First-principles data

At the DFT-HSE06 level, Ga3Ti2Hf in P-3m1, no. 164 shows a computed energy gap of 0.00 eV. According to PET-MAD-S 1.6 (machine-learned potential), Nb3V2 in Fmmm has a highest Γ-point phonon frequency of the simulation cell of 224.8 1/cm. According to DFT-HSE06, Al6VNb in P4/mmm, no. 123 has a C33 of 290.5 GPa, a C44 of 113.7 GPa, a VRH Poisson's ratio of 0.171, a polycrystalline P-wave velocity of 8.238 km/s, a polycrystalline shear wave velocity of 5.191 km/s and a Debye temperature derived from elastic moduli of 688.7 K. According to DFT-r2SCAN, ZnN6 in C2, no. 5 (+1% uniaxial strain along [100]) (remark: without LO-TO splitting) has a highest Γ-point phonon frequency of 2234 1/cm.